Calculated properties

Crystal  Theory  Formation energy [eV/atom]
elpasolite HoNaRb2F6  r2SCAN meta-GGA  -3.6